Simulation summary

Hg2 In8 S13 Se3 Sn1 (R3m) was studied in r2SCAN+rVV10, where its modulus of elasticity in shear equals 22 GPa and its E-modulus equals 60 GPa.
La3 O13 Si4 Y1 (P-1) was studied in DFT (r2SCAN), where its modulus of elasticity in shear equals 52 GPa and its E-modulus equals 138 GPa.
RbTb2AsTe2 (P-3m1) was studied in r2SCAN+rVV10, where its modulus of elasticity in shear equals 28 GPa and its E-modulus equals 70 GPa.
Within r2SCAN+rVV10, As1 Cu3 (P6_3/mmc) is found to have a modulus of elasticity in shear of 32 GPa and an E-modulus of 88 GPa.
Hf2TiOs2Pd2 (I4/mmm) was studied in DFT (PBEsol), where its modulus of elasticity in shear equals 88 GPa and its E-modulus equals 233 GPa.
Within DFT (r2SCAN), Al2 Pr1 Si2 (P-3m1) is found to have a modulus of elasticity in shear of 45 GPa and an E-modulus of 113 GPa.
Within DFT (r2SCAN), Al3 Ni1 Si2 Y3 (P-62m) is found to have a modulus of elasticity in shear of 70 GPa and an E-modulus of 170 GPa.
As1 Mg6 P3 (Ia-3) was studied in r2SCAN+rVV10, where its modulus of elasticity in shear equals 34 GPa and its E-modulus equals 87 GPa.
C6 N1 Ti7 (C2/m) was studied in DFT (r2SCAN), where its modulus of elasticity in shear equals 208 GPa and its E-modulus equals 495 GPa.
Within r2SCAN+U+rVV10, Mn5 O12 Pb2 (C2/m) is found to have a modulus of elasticity in shear of 34 GPa and an E-modulus of 90 GPa.
Mn9Al (P4/m) was studied in DFT (r2SCAN), where its modulus of elasticity in shear equals 61 GPa and its E-modulus equals 146 GPa.
La4 Os1 (I4_1/amd) was studied in DFT-LDA, where its modulus of elasticity in shear equals 16 GPa and its E-modulus equals 42 GPa.